First-principles data

- monoclinic KCr₅Se₈ (No. 12), neutral selenium-site vacancy (site 4 of 4), 28-atom supercell, elemental reference states: MACE-MPA-0 (machine-learned potential) formation energy E_f 2.10 eV